Computed values

Compound & Symmetry & System & Functional & Remark & Energy of substitution [eV] \\
\hline
FeSc$_3$Si$_3$ & C2/m & Ti dopant on a Sc site (Ti$_\text{Sc}$) (10-fold site), 1/18 substitution & DFT (PBEsol) & - & 0.3 \\
Al$_3$GaInN$_5$ & Cm & O dopant on a N site (O$_\text{N}$) (next to 2 Al, 1 Ga and 1 In), 1/15 substitution & hybrid DFT (HSE06) & doubtful: it includes the strain energy of another functional's geometry & -0.9 \\
chalcopyrite CuBS$_2$ & - & Hg dopant on a B site (Hg$_\text{B}$), 1/10 substitution & DFT (r2SCAN) & - & 2.1 \\
Bi$_3$Ba$_4$KO & Fmmm & Eu dopant on a Ba site (Eu$_\text{Ba}$), 1/16 substitution & DFT (r2SCAN) & doubtful: it includes the strain energy of another functional's geometry & 0.2 \\
As$_5$Te$_7$I & P1 & Se dopant on an As site (Se$_\text{As}$) (site 1 of 5), 1/10 substitution & MACE-MPA-0+D3(BJ) (machine-learned potential) & - & 0.3 \\
ordered Cd$_{0.375}$Hg$_{0.625}$Te & Cm & P dopant on a Te site (P$_\text{Te}$) (site 6 of 8), 1/16 substitution & MACE-MPA-0 (machine-learned potential) & - & 0.9 \\
MgLa2GeO6 & R-3 & C substituting for Ge, 1 in 4 & MACE-MPA-0 (machine-learned potential) & - & 3.8 \\
SnHfSrRaO$_6$ & F$\bar{4}$3m & La dopant on a Ra site (La$_\text{Ra}$), 1/4 substitution & DFT (r2SCAN) & doubtful: the cell's symmetry or starting geometry may have kept it from a lower structure & 0.9 \\
ZnHgCd$_2$S$_4$ & P$\bar{4}$m2 & N dopant on a S site (N$_\text{S}$) (next to 2 Cd and 2 Hg), 1/16 substitution & PET-OMat-S (machine-learned potential) & - & 3.1 \\
PtBaGe$_3$ & I4mm & Fe dopant on a Pt site (Fe$_\text{Pt}$), 1/5 substitution & hybrid DFT (HSE06) & - & 3.7 \\
VMo$_3$SeTe$_7$ & P3m1 & Br dopant on a Te site (Br$_\text{Te}$) (site 6 of 7), 1/21 substitution & TM & doubtful: it includes the strain energy of another functional's geometry & -0.6 \\
MgZnRhO4 & Imma & B substituting for Zn, 1 in 4 & DFT (PBEsol) & doubtful & -1.5 \\